## FrCoS2O8 (P-1, no. 2)
r2SCAN+U results
Co 3d electron count per atom (filled states): 6.7
occupied Co 3d band centre relative to the VBM: -4.81 eV
S 3p electron count per atom (filled states): 1.2
occupied S 3p band centre relative to the VBM: -6.03 eV
O 2p electron count per atom (filled states): 4.9
occupied O 2p band centre relative to the VBM: -2.85 eV

## C12H34Cl2N4O2P2Pt (P-1, no. 2)
r2SCAN+rVV10 results
N 2p electron count per atom (filled states): 3.8
occupied N 2p band centre relative to the VBM: -5.18 eV
H 1s electron count per atom (filled states): 0.6
occupied H 1s band centre relative to the VBM: -5.16 eV
Pt 5d electron count per atom (filled states): 8.8
occupied Pt 5d band centre relative to the VBM: -1.63 eV

## C24H27NO6 (P1, no. 1)
r2SCAN+rVV10 results
N 2p electron count per atom (filled states): 3.6
occupied N 2p band centre relative to the VBM: -6.21 eV

## NpB6 (Pm-3m, no. 221)
r²SCAN results
Np 6d electron count per atom (filled states): 1.7
mean energy of the filled neptunium 6d states measured from the Fermi level: -5.35 eV
Np 5f electron count per atom (filled states): 4.3
mean energy of the filled neptunium 5f states measured from the Fermi level: -1.25 eV
B 2p electron count per atom (filled states): 2.4
mean energy of the filled boron 2p states measured from the Fermi level: -6.05 eV

## PtAg3Cl2F6 (C2/m, no. 12)
r²SCAN results
F 2p electron count per atom (filled states): 5.6
mean energy of the filled fluorine 2p states measured from the Fermi level: -4.29 eV

## ThMn12 (I-4m2)
r²SCAN results
Th 6d electron count per atom (filled states): 3.6
mean energy of the filled thorium 6d states measured from the Fermi level: -2.20 eV
Th 5f electron count per atom (filled states): 0.5
mean energy of the filled thorium 5f states measured from the Fermi level: -1.65 eV
Mn 3d electron count per atom (filled states): 5.6
mean energy of the filled manganese 3d states measured from the Fermi level: -3.27 eV

## BaSn2 (P63/mmc)
r²SCAN results
Ba 5p electron count per atom (filled states): 6.0
mean energy of the filled barium 5p states measured from the Fermi level: -14.68 eV
Sn 5s electron count per atom (filled states): 1.6
mean energy of the filled tin 5s states measured from the Fermi level: -7.77 eV
Sn 5p electron count per atom (filled states): 3.1
mean energy of the filled tin 5p states measured from the Fermi level: -2.90 eV

## RbBa3TaO6 (R-3c)
r²SCAN results
Rb 4p electron count per atom (filled states): 5.9
occupied Rb 4p band centre relative to the VBM: -9.49 eV
Ba 5p electron count per atom (filled states): 5.9
occupied Ba 5p band centre relative to the VBM: -10.80 eV
Ta 5d electron count per atom (filled states): 2.4
occupied Ta 5d band centre relative to the VBM: -2.67 eV

## ScAg2Bi (P4/mmm)
r²SCAN results
Bi 6p electron count per atom (filled states): 3.8
mean energy of the filled bismuth 6p states measured from the Fermi level: -3.28 eV

## Sn3Y5Ge (P63/mcm, no. 193)
r²SCAN results
Ge 4s electron count per atom (filled states): 1.4
mean energy of the filled germanium 4s states measured from the Fermi level: -8.20 eV
Ge 4p electron count per atom (filled states): 2.9
mean energy of the filled germanium 4p states measured from the Fermi level: -1.96 eV

## GdYB8 (Cmmm)
r²SCAN results
B 2p electron count per atom (filled states): 2.4
mean energy of the filled boron 2p states measured from the Fermi level: -5.27 eV

## Mo3InLiO8 (P3m1, no. 156)
r2SCAN+U results
O 2p electron count per atom (filled states): 4.9
occupied O 2p band centre relative to the VBM: -3.66 eV

## Ru2NbLa (P4/mmm, no. 123)
r²SCAN results
La 5d electron count per atom (filled states): 2.3
mean energy of the filled lanthanum 5d states measured from the Fermi level: -2.11 eV
La 4f electron count per atom (filled states): 0.3
mean energy of the filled lanthanum 4f states measured from the Fermi level: -1.33 eV
Nb 4d electron count per atom (filled states): 3.9
mean energy of the filled niobium 4d states measured from the Fermi level: -3.17 eV

## InHfCo2 (P4/mmm, no. 123)
r²SCAN results
Co 3d electron count per atom (filled states): 7.8
mean energy of the filled cobalt 3d states measured from the Fermi level: -1.93 eV
Hf 5d electron count per atom (filled states): 3.2
mean energy of the filled hafnium 5d states measured from the Fermi level: -2.32 eV
In 5s electron count per atom (filled states): 1.1
mean energy of the filled indium 5s states measured from the Fermi level: -6.30 eV

## Mg8Pt2Au (Immm)
r²SCAN results
Pt 5d electron count per atom (filled states): 9.5
mean energy of the filled platinum 5d states measured from the Fermi level: -3.41 eV
Au 5d electron count per atom (filled states): 9.8
mean energy of the filled gold 5d states measured from the Fermi level: -5.14 eV

## SnGaIn2Ag (P4/nmm, no. 129)
r²SCAN results
Sn 5p electron count per atom (filled states): 2.3
mean energy of the filled tin 5p states measured from the Fermi level: -3.36 eV

## La8GeAs5 (I-4)
r2SCAN+rVV10 results
La 5d electron count per atom (filled states): 2.1
La 4f electron count per atom (filled states): 0.2
mean energy of the filled lanthanum 4f states measured from the Fermi level: -1.84 eV
Ge 4s electron count per atom (filled states): 1.3
mean energy of the filled germanium 4s states measured from the Fermi level: -7.86 eV
Ge 4p electron count per atom (filled states): 2.9

## Al2Ga8NiLa3 (Pmmm, no. 47)
r²SCAN results
Ga 4s electron count per atom (filled states): 1.0
mean energy of the filled gallium 4s states measured from the Fermi level: -6.89 eV
Ga 4p electron count per atom (filled states): 2.2
mean energy of the filled gallium 4p states measured from the Fermi level: -2.94 eV
Al 3p electron count per atom (filled states): 2.0
mean energy of the filled aluminum 3p states measured from the Fermi level: -3.64 eV

## LuInB2O6 (R-3, no. 148)
r²SCAN results
Lu 5d electron count per atom (filled states): 1.1
occupied Lu 5d band centre relative to the VBM: -3.34 eV
Lu 4f electron count per atom (filled states): 14
occupied Lu 4f band centre relative to the VBM: -1.79 eV
In 5s electron count per atom (filled states): 0.5
occupied In 5s band centre relative to the VBM: -5.53 eV

## ZrY2Cs2S6 (C2/m, no. 12)
r2SCAN+rVV10 results
Cs 5p electron count per atom (filled states): 6.0
occupied Cs 5p band centre relative to the VBM: -7.84 eV
Y 4d electron count per atom (filled states): 1.8
Zr 4d electron count per atom (filled states): 2.5
S 3p electron count per atom (filled states): 4.9
occupied S 3p band centre relative to the VBM: -1.61 eV

## ZrSc4N4 (I4/m, no. 87)
r²SCAN results
Sc 3d electron count per atom (filled states): 1.6
mean energy of the filled scandium 3d states measured from the Fermi level: -3.26 eV
Zr 4d electron count per atom (filled states): 2.5
mean energy of the filled zirconium 4d states measured from the Fermi level: -2.95 eV
N 2p electron count per atom (filled states): 4.2
mean energy of the filled nitrogen 2p states measured from the Fermi level: -4.19 eV

## ZnPdTiMg (F-43m, no. 216)
r²SCAN results
Ti 3d electron count per atom (filled states): 3.2
mean energy of the filled titanium 3d states measured from the Fermi level: -1.52 eV
Pd 4d electron count per atom (filled states): 9.4
mean energy of the filled palladium 4d states measured from the Fermi level: -3.61 eV
Zn 3d electron count per atom (filled states): 10
mean energy of the filled zinc 3d states measured from the Fermi level: -7.41 eV

## CePdSn (P-62m)
r²SCAN results
Ce 5d electron count per atom (filled states): 2.1
mean energy of the filled cerium 5d states measured from the Fermi level: -2.54 eV
Ce 4f electron count per atom (filled states): 1.2
mean energy of the filled cerium 4f states measured from the Fermi level: -0.39 eV
Pd 4d electron count per atom (filled states): 9.2
mean energy of the filled palladium 4d states measured from the Fermi level: -3.65 eV

## K2AcIO6 (Fm-3m)
r²SCAN results
K 3p electron count per atom (filled states): 6.0
occupied K 3p band centre relative to the VBM: -11.95 eV
Ac 6d electron count per atom (filled states): 1.2
occupied Ac 6d band centre relative to the VBM: -2.76 eV
Ac 5f electron count per atom (filled states): 0.5
occupied Ac 5f band centre relative to the VBM: -2.03 eV